First-principles data

[GGA-PBEsol] ScMg2TaO6 in Pmm2: calculated energy band gap = 2.52 eV
[PBE+D3(BJ)] NbWS2Se2 in P-6m2, biaxial ε∥ = -1%, (0001) plane: a-axis length = 3.257 Å, lattice constant c = 12.30 Å, mass per unit volume = 7.325 g cm⁻³, avg. NN distance rNN = 2.494 Å, shortest Nb–neighbor distance in the first coordination shell = 2.455 Å, longest Nb–neighbour distance in the first coordination sphere = 2.455 Å
[HSE] marcasite FeS2 in Pnnm, biaxial ε∥ = -1.5%, (001) plane: calculated energy band gap = 2.18 eV
[GGA-PBE] IrAl3 in C2/m: near-Fermi-level density of states (DOS, window half-width ≈ 0.2 eV) = 0.311 states/eV per atom
[PBE+rVV10L] TiSnSe4 in P-3m1, +1.5% biaxial strain in the (0001) plane: calculated energy band gap = 0.00 eV
[PET-MAD-S 1.6 (machine-learned potential)] AlN, uniaxial [0001] strain of +1%: strain energy = 1.053 meV/atom, uniaxial stress (+ tensile, − compressive) = 3.260 GPa
[r²SCAN] Hf2Te2P, isolated sheet, lattice parameters set to Ti2Te2P values: avg. NN distance rNN = 2.680 Å, out-of-plane distance between the outermost atoms = 6.770 Å, mean Hf-site bond distance (CN = 6) = 2.708 Å
[GGA-PBEsol] Mg4TiSnO8 in F-43m: static dielectric constant κ = 10.0
[PET-OMat-S (machine-learned potential)] ordered W0.75Mo0.25Ge0.5Si1.5 in C2/m, biaxial ε∥ = -3%, (100) plane: V/N = 13.5 Å³/atom
[GGA-PBEsol] Nb2NAsO in P2/m, at 6 gigapascals: longest N–neighbour distance in the first coordination sphere = 2.027 Å, relative volume change = -4.249 %
[GGA-PBE] ordered SnSi2.5Ge2.5C in R3m, uniaxial [0001] strain of -1%: calculated energy band gap = 0.00 eV
[GGA-PBE] VSnS2Se2, isolated sheet: near-Fermi-level density of states (DOS, window half-width ≈ 0.2 eV) = 0.442 states/eV per atom